DFT results

Calculations on a surface Co atom (bonded to 7 Si, and to Sn of the adsorbate; 0.3 Å below the adsorbate-free surface's top heavy atom) beside intact adsorbed Sn(NMe2)4 on CoSi2(111) (bare, Si-Co-Si termination) (θ = 0.91 nm⁻²) with PBEsol ΔSCF on r2SCAN+rVV10 geometries (remark: its lab check passed, but had no case like this; partly dissociated, with a bond stretched by over 18%; at best metastable, as a reacted form is lower) yield a core-level Co 2p3/2 binding-energy shift (relative to the substrate's own line) of -0.08 eV.
Calculations on a surface Co atom (bonded to H and 9 Co, and to S of the adsorbate; 0.2 Å above the adsorbate-free surface's top heavy atom; one of 2 alike) beside reacted H2S (split into S (on Co) and 2 × H (on Co)) on adsorbate-free Co(0001) (θ = 1.19 nm⁻²) with RPBE ΔSCF on r2SCAN+rVV10 geometries (remark: other products may be lower; about the mean of a spin-split line) yield a core-level Co 2p3/2 binding-energy shift (relative to the substrate's own line) of -0.09 eV.